First-principles data

We ran transition-state theory on optB88-vdW//r2SCAN+rVV10 on the reaction [C4H3S]* + HfCp(NMe2)3 → NMe2* + [C4H3S]Hf(C5H5)(NMe2)2* (HfCp(NMe2)3 = (cyclopentadienyl)tris(dimethylamido)hafnium) at a full inhibitor layer of thiophene (bound by thiophene → C4H3S* + ½ H2; 4.7 per nm²), less one molecule per cell, on bare Cu(111) surface (1.48 nm² cell, gas at 10 Pa) (remark: not checked against measurements; from a constrained structure, not a true saddle; the final products' energy is unknown; with estimated vibrations) and found that its log10 of the net rate per site in s⁻¹ at 150 °C, ignoring competing reactions is -22.2, its log10 of the net rate per site in s⁻¹ at 250 °C, ignoring competing reactions is -18.4 and its log10 of the net rate per site in s⁻¹ at 350 °C, ignoring competing reactions is -15.9.

We ran HSE06-D3(BJ)//r2SCAN+rVV10 on the reaction N-H* + Si(nPr)(OMe)3 → N-Si(nPr)(OMe)2* + MeOH (Si(nPr)(OMe)3 = trimethoxy(propyl)silane) on AlN(0001) slab in which three of every four top aluminum atoms carry NH2 and the fourth carries NH3 (1.00 nm² cell) (remark: r2SCAN+rVV10 missed its lab check on barriers; a higher saddle may lie on the way; an unconfirmed saddle; the polar slab has an unscreened field) and found that its activation energy from the adsorbed state is 2.10 eV and its transition-state energy referenced to the reactants at infinite separation is 1.29 eV.

When the reaction [C6H5N]H* + MoO2Cl2 → [C6H5N]MoOCl2(OH)* at a full inhibitor layer of aniline (bound by aniline + OH* → C6H6N* + H2O; 3.6 per nm²) on wurtzite CoO(0001) with 5.7 bridging OH per nm² (a model of cobalt's native oxide) (1.40 nm² cell, gas at 10 Pa) is calculated with transition-state theory on optB88-vdW//r2SCAN+rVV10 (remark: not checked against measurements; an unconfirmed saddle; its electronic state is in doubt; this method nearly closes the oxide's gap; with estimated vibrations), the log10 k_fwd (k_fwd in s⁻¹, adsorbed reactant) at 400 °C is -4.4.

When Hf(NO3)4 adsorbed on a full inhibitor layer of acetic acid (bound by AcOH + OH* → C2H3O2* + H2O; 6.7 per nm²) on a-HfO2 slab with 6.7 surface OH per nm² (1.19 nm² cell, gas at 10 Pa) is calculated with transition-state theory on r2SCAN+rVV10 (remark: not checked against measurements; one patch of a glass that a learned potential made; with estimated vibrations), the log10 of the equilibrium fractional coverage by the intact molecule at 250 °C, ignoring reactions is -0.3.

When the reaction MoO2Cl2 → MoO2Cl* + Cl* at a full inhibitor layer of pinacolborane (bound by HBpin → BC6H12O2* + ½ H2; 2.6 per nm²) on bare Mo(110) surface (1.54 nm² cell, gas at 10 Pa) is calculated with transition-state theory on optB88-vdW//r2SCAN+rVV10 (remark: not checked against measurements; from a constrained structure, not a true saddle; its electronic state is in doubt; other bonds change too; the adsorbed precursor is ionized, so this holds only at about one per cell; the top may be a constrained point on the way into the layer; with estimated vibrations), the log10 of the net rate per site in s⁻¹ at 250 °C, ignoring competing reactions is -5.1, the log10 of the net rate per site in s⁻¹ at 400 °C, ignoring competing reactions is -4.1 and the log10 of the net rate per site in s⁻¹ at 550 °C, ignoring competing reactions is -3.4.

We ran transition-state theory on HSE06-D3(BJ)//r2SCAN+rVV10 on H2O adsorbed on a full inhibitor layer of butylphosphonic acid (bound by BuPO3H2 + OH* → PC4H10O3* + H2O; 3.4 per nm²) on OH-terminated a-MoO3 (4.1 OH/nm²) as a model for molybdenum native oxide (1.46 nm² cell) (remark: r2SCAN+rVV10 missed its lab check on layers' densities and losses; one patch of a glass that a learned potential made) and found that its activation energy of non-dissociative desorption at 250 °C (Arrhenius) is 0.31 eV, its 150 °C rate constant for desorption as the intact molecule, as log10(k/s⁻¹) is 11.7, its 250 °C rate constant for desorption as the intact molecule, as log10(k/s⁻¹) is 12.5 and its 350 °C rate constant for desorption as the intact molecule, as log10(k/s⁻¹) is 12.9.

When the reaction MoF6 → MoF5* + F* on bare Rh(111) (0.99 nm² cell) is calculated with r2SCAN+rVV10 (remark: this method missed its lab check on barriers; r2SCAN+rVV10's magnetism here may be an artefact), the activation energy from the adsorbed state is 0.32 eV and the transition-state energy referenced to the reactants at infinite separation is -1.26 eV.

We ran HSE06-D3(BJ)//r2SCAN+rVV10 on the reaction Ru(PhEt)(Et-chd) → Ru(PhEt)* + Et-chd (with further changes of bonds; Ru(PhEt)(Et-chd) = (1-ethyl-1,4-cyclohexadiene)(ethylbenzene)ruthenium) on α-cristobalite SiO2(101) with 4.9 Si-H per nm² (1.63 nm² cell) (remark: not checked against measurements; other bonds change too) and found that its ΔEr for non-interacting reactants going to non-interacting products is 0.90 eV.

We ran transition-state theory on r2SCAN+rVV10 on the reaction [C2H5S]* + Ru(tmm)(CO)3 → [C2H5S]Ru(tmm)(CO)2* + CO (Ru(tmm)(CO)3 = tricarbonyl(trimethylenemethane)ruthenium) at a full inhibitor layer of diethyl disulfide (bound by Et2S2 → 2 C2H5S*; 2.8 per nm²), less one molecule per cell, on TiN (100), bare (1.78 nm² cell, gas at 10 Pa) (remark: not checked against measurements; a higher saddle may lie on the way; from a constrained structure, not a true saddle; other bonds change too; with estimated vibrations) and found that its log10 of the net rate per site in s⁻¹ at 150 °C, ignoring competing reactions is -21.8, its log10 of the net rate per site in s⁻¹ at 250 °C, ignoring competing reactions is -17.8 and its log10 of the net rate per site in s⁻¹ at 350 °C, ignoring competing reactions is -15.0.

When the reaction MoO2(acac)2 → C10H13MoO6* + H* (by C-H scission; MoO2(acac)2 = bis(acetylacetonato)dioxomolybdenum) on bare Ru(0001) surface (1.57 nm² cell) is calculated with optB88-vdW//r2SCAN+rVV10 (remark: not checked against measurements; a structure isn't fully relaxed), the annealed-surface reaction energy, separated reactants to adsorbed products is -3.80 eV.

We ran ωB97M-V//r2SCAN+rVV10 on the reaction Co(C5H5)* + H2 → CoH* + CpH on amorphous Al2O3 with adsorbed O-Co(C5H5)* (OH density 7.2 per nm²) from the reaction of cobaltocene (CoCp2) with O-H* that releases cyclopentadiene (1.11 nm² cell) (remark: not checked against measurements; a spin crossing wasn't calculated; its electronic state is in doubt; one patch of a glass that a learned potential made; the precursor's own reaction is doubtful; the reference surface isn't in its lowest form; the reference surface relaxed to a lower form; the slab has a lower form; the surface rearranged as it relaxed) and found that its transition-state energy referenced to the reactants at infinite separation is 1.38 eV.

When tricarbonyl(trimethylenemethane)ruthenium adsorbed on a full inhibitor layer of phenol (bound by phenol → C6H5O* + H*; 1.7 per nm²), less one molecule per cell, on non-crystalline Si3N4 with 4.3 surface NH2 and 4.3 surface NH per square nanometer (1.16 nm² cell) is calculated with transition-state theory on optB88-vdW//r2SCAN+rVV10 (remark: not checked against measurements; one patch of a glass that a learned potential made; the slab has a lower form; with estimated vibrations), the activation energy of non-dissociative desorption at 250 °C (Arrhenius) is 0.82 eV, the 150 °C rate constant for desorption as the intact molecule, as log10(k/s⁻¹) is 7.8, the 250 °C rate constant for desorption as the intact molecule, as log10(k/s⁻¹) is 9.6 and the 350 °C rate constant for desorption as the intact molecule, as log10(k/s⁻¹) is 10.9.

When the reaction O-H* + HfCl4 → O-HfCl3* + HCl at a full inhibitor layer of aniline (bound by aniline + OH* → C6H6N* + H2O; 3.3 per nm²), less one molecule per cell, on hydroxylated (0001) surface of hexagonal La2O3 with 10.0 OH groups per nm² (1.20 nm² cell) is calculated with optB88-vdW//r2SCAN+rVV10 (remark: not checked against measurements; from a constrained structure, not a true saddle; the slab has a lower form; the surface has many forms, and lower ones may exist; the true top may be higher), the transition-state energy referenced to the reactants at infinite separation is -1.16 eV, the activation energy from the adsorbed state is 0.59 eV and the TS energy on the inhibited surface relative to that on the uninhibited surface, each at its best site is 1.15 eV.

When the reaction O-[C3H9Si]* + HfCl4 → O-HfCl3* + [C3H9Si]Cl at a full inhibitor layer of (dimethylamino)trimethylsilane (bound by SiMe3(NMe2) + H* → SiC3H9* + C2H7N; 2.3 per nm²), less one molecule per cell, on hydroxylated rutile SnO2(110), with 4.7 terminal OH and 4.7 bridging OH per nm² (1.29 nm² cell, gas at 10 Pa) is calculated with transition-state theory on HSE06-D3(BJ)//r2SCAN+rVV10 (remark: not checked against measurements; from a constrained structure, not a true saddle; sensitive to the slab's thickness; with estimated vibrations), the log10 k_fwd (k_fwd in s⁻¹, adsorbed reactant) at 250 °C is -11.6.

We ran transition-state theory on HSE06-D3(BJ)//r2SCAN+rVV10 on MoCl5 adsorbed on a full inhibitor layer of acetic acid (bound by AcOH + OH* → C2H3O2* + H2O; 3.4 per nm²) on a-WO3 with 4.1 OH/nm² (W native oxide model) (1.46 nm² cell, gas at 10 Pa) (remark: not checked against measurements; one patch of a glass that a learned potential made; with estimated vibrations) and found that its log10 of the equilibrium fractional coverage by the intact molecule at 400 °C, ignoring reactions is -5.2.

When H2O adsorbed on a full inhibitor layer of butanal (bound by butanal → C4H7O* + ½ H2; 5.4 per nm²) on bare Pt(111) surface (1.67 nm² cell) is calculated with rev-vdW-DF2//r2SCAN+rVV10 (remark: r2SCAN+rVV10 missed its lab check on layers' densities and losses), the ΔE_ads for the molecularly adsorbed state (negative = stable) is -0.08 eV.